We ran PBE on La₃Mg (P4/mmm, No. 123) and found that its total magnetic moment per atom is 0.00 Bohr magnetons per atom.
We ran r²SCAN on Pd₆In₂B (P3̄m1, No. 164) and found that its ΔEf is -0.50 eV/atom.
We ran r²SCAN on Na₄Ni₃Ir₅B₈ (P2, No. 3) and found that its total magnetic moment per atom is 0.00 Bohr magnetons per atom.
We ran derived from G₀W₀@HSE06 on CsKZnTe₂ (I4mm, No. 107) (start: HSE06) and found that its Eg(G0W0) − Eg(HSE06) is 1.17 eV.
When Sr₆N₃H₂I (P3̄m1, No. 164) is calculated with r²SCAN, the ΔEf is -0.93 eV/atom.
When ZrIrP (Pnma, No. 62) is calculated with r²SCAN, the total magnetic moment per atom is 0.00 Bohr magnetons per atom.
We ran an optimally tuned hybrid (PBE-based, with a spin-orbit correction) on baddeleyite-type NbON and found that its min. direct gap minus Eg (optimally tuned hybrid DFT) is 0.11 eV.
When 2H-MoS₂ is calculated with r2SCAN+D4, the total magnetic moment per atom is 0.00 Bohr magnetons per atom.
We ran r²SCAN on double perovskite La₂MgTiO₆ and found that its electronic part of the relative permittivity at the r²SCAN level is 4.81.
We ran r²SCAN on K₆(CO₃)₂(O₂) (C2, No. 5) (spin-restricted) and found that its mass density is 2.32 g cm⁻³ and its E_coh per atom is 4.36 eV/atom.
When NaBiTi₂O₆ (R3, No. 146) is calculated with DD-r2SCANH with spin-orbit coupling, the excess of the smallest direct bandgap over the fundamental bandgap at the DD-r2SCANH level is 0.07 eV.
We ran HSE06 on Hg2SiTe4 (I-4) and found that its theoretical minimum direct band gap is 1.27 eV.
When FePdF₅ (P1̄, No. 2) (transition: Curie) is calculated with r2SCAN+U linear response, the MFA Curie temperature from linear-response Jij is 474 K, the paramagnetic Curie temperature θp from linear-response theory is -312 K and the spin-wave bandwidth (linear response) is 139 meV.
When NaSrP (P6̄2m, No. 189) is calculated with HSE06, the theoretical bandgap energy is 2.01 eV.
When AlZrF₇ (Imma, No. 74) is calculated with PBE, the mean atomic volume is 16.0 Å³ per atom.
When Na2Mg3C9Cl8 (P-3m1) is calculated with r2SCAN+rVV10, the mean atomic volume is 17.4 Å³ per atom.
When Mn₃Fe₂O₂F₈ (P2₁, No. 4) is calculated with r2SCAN+U (remark: the magnetic order is undecided), the maximum local magnetic moment is 4.23 μB, the magnetization is 0.00 T and the energy gain of the FM state over the most stable alternative spin configuration is -100 meV per magnetic atom.
When Ra₂CrTaO₆ (Fm3̄m, No. 225) is calculated with HSE06, the maximum local magnetic moment is 2.50 μB, the magnetization is 0.00 T and the energy gain of the FM state over the most stable alternative spin configuration is -12 meV per magnetic atom.
When Ba2Fe2O5 (I4/mmm) (element: Fe) is calculated with PBEsol+U+V, the average linear-response Hubbard U is 6.53 eV, the mean extended Hubbard parameter V for metal–ligand pairs (linear response) is 1.45 eV and the d-state share of the valence band edge calculated with PBEsol+U+V is 8 %.
When KNaF₂ (I4₁/amd, No. 141) is calculated with r²SCAN, the total magnetic moment per atom is 0.00 Bohr magnetons per atom.
When Li₄WO₅ (I4, No. 79) is calculated with r2SCANh, the ΔEf is -2.35 eV/atom.
We ran r²SCAN on GdAuS₂ (C2/m, No. 12) and found that its total magnetic moment per atom is 0.00 Bohr magnetons per atom.
When ReNi (Pmma, No. 51) is calculated with PBE, the mass density is 15.86 g cm⁻³, the formation energy ΔEcp relative to the most competing phases is 47 meV/atom, the E_coh per atom is 6.33 eV/atom and the electronic density of states at the Fermi level N(EF) is 0.83 per eV per atom.
When NaNbSe₂ (P6₃/mmc, No. 194) is calculated with HSE06+D3, the theoretical bandgap energy is 1.07 eV.